Crystal, Space group, System, Functional, Remark, Result, measured
ordered Ge0.125Si0.875, "P-43m, no. 215", (100)-oriented surface, r2SCAN+rVV10, may be polar, γ_surf 1.54 J/m2, -
AlFe8Nb3, "P3m1, no. 156", -, r2SCAN, the magnetic order is undecided, largest local moment 2.53 μB; saturation magnetisation μ_0M_s 1.17 T; magnitude of the spin polarization at the Fermi level 29 %; energy of the lowest non-ferromagnetic order relative to the ferromagnetic state 2 meV per magnetic atom, -
rock-salt barium selenide, "Fm-3m, no. 225", -, r2SCANh, -, net spin moment 0.00 Bohr magnetons per atom, -
SrZn2N2, P-3m1, (10-11) surface, r2SCAN, -, γ_surf 0.71 J/m2, -
Cr3Mg2LuS8, "R-3m, no. 166", -, r2SCAN, -, shear modulus 32 GPa; modulus of elasticity in tension 85 GPa, -
ordered Hf0.5Ti0.5O2, "P2_12_12, no. 18", -, HSE06, -, net spin moment 0.00 Bohr magnetons per atom, -
ZrTi2Al5, I4/mmm, -, r2SCAN, -, enthalpy of formation -0.51 eV atom⁻¹, -
CaV2O6 (calcium metavanadate), "C2/m, no. 12", -, r2SCAN, -, enthalpy of formation -2.83 eV atom⁻¹, "formation enthalpy -2329.3 kJ/mol (single crystal, 298 K)"
calcite-type gallium borate, -, (10-14)-oriented surface, r2SCAN, -, ionization potential 7.77 eV, -
HfTa2B6, P6/mmm, -, r2SCAN, -, enthalpy of formation -0.82 eV atom⁻¹, -
TiV2O4, Imma, -, r2SCAN+U, -, enthalpy of formation -2.62 eV atom⁻¹, -
Y2S3 (yttrium(III) sulfide), "R-3c, no. 167", -, "diffusion Monte Carlo on cohesion (with LDA's fixed nodes, against r2SCAN)", -, DMC correction to the cohesive energy 0.09 eV atom⁻¹, -
Zn4Pd4Gd3, "Immm, no. 71", -, r2SCAN, -, electron mean free path–resistivity product λρ_0 19.5 10⁻¹⁶ Ω m²; minimum ρλ over the transport axes 12.1 10⁻¹⁶ Ω m²; resistivity–mean free path product along the least favorable axis 30.3 10⁻¹⁶ Ω m²; majority-minus-minority spin polarisation of the current 0.00 %, -
InPd4Si, "Pnma, no. 62", (100)-oriented surface, r2SCAN, -, WF 4.45 eV, -
HP-Bi2O3, P31c, -, HSE06, -, net spin moment 0.00 Bohr magnetons per atom, -
Al4Ir2Mn, "R-3m, no. 166", (01-12)-oriented surface, r2SCAN, -, γ_surf 1.79 J/m2, -
Nb2ZrC2, "R3m, no. 160", -, r2SCAN, -, calculated band gap 0.00 eV, -
Cs2Ni2CoSe4, P-1, -, HSE06, -, calculated band gap 2.06 eV, -
Zn2Ir3Si, "P-3m1, no. 164", (10-10)-oriented surface, r2SCAN, -, γ_surf 2.10 J/m2, -
SnAlNi6, "P4/mmm, no. 123", -, r2SCAN, -, theoretical density 8.79 g/cc; signed distance to the hull of all other phases (positive above) 13 meV per atom; atomization energy per atom 4.59 eV atom⁻¹; electronic density of states at the Fermi level N(E_F) 0.39 per eV per atom, -
Ti2GeN, P63/mmc, -, r2SCAN, -, cell volume per atom 12.8 Å³ per atom, -
cubic barium zirconate, -, -, G₀W₀@r2SCAN (with r2SCAN's spin-orbit coupling added), -, calculated smallest direct gap from G0W0 with spin-orbit coupling 5.42 eV; calculated G0W0+SOC direct–fundamental gap difference 0.27 eV, -
zinc-blende ZnS, F-43m, -, HSEsol, -, calculated band gap 3.29 eV, "band gap 3.6 eV (β, 0 K)"
calcium metasilicate-walstromite, -, -, HSE06, -, calculated minimum direct energy gap 6.59 eV, -
NiYP2, "I-4m2, no. 119", -, r2SCAN, -, shear modulus 86 GPa; modulus of elasticity in tension 211 GPa, -
PbSiF6, R-3m, -, derived from the RPA on formation and cohesion (on r2SCAN's orbitals), -, RPA formation energy per F atom -4.09 eV, -
Ta3Bi7O18, "P1, no. 1", -, "an optimally tuned hybrid (PBE-based, with a spin-orbit correction)", -, calculated optimally tuned hybrid-functional separation between the lowest direct gap and the fundamental gap 0.16 eV, -
MnHfF6, Fm-3m, -, "PET-OMat corrected by r2SCAN, by classical dynamics", -, average linear thermal expansion coefficient from 300 to 800 K -3.0 ppm/K, -
NbTi3C2, "R-3m, no. 166", -, r2SCAN, -, shear modulus 41 GPa; modulus of elasticity in tension 114 GPa, -
LaNiAs2, P4/nmm, "(101) surface, no spin", r2SCAN+rVV10, -, γ_surf 1.07 J/m2, -
Li9V5Si2O16, P-1, -, r2SCAN+U, -, largest local moment 1.51 μB; saturation magnetisation μ_0M_s 0.00 T; energy of the lowest non-ferromagnetic order relative to the ferromagnetic state -47 meV per magnetic atom, -
Sc3S4, "Cmmm, no. 65", -, r2SCAN, -, calculated band gap 0.00 eV, -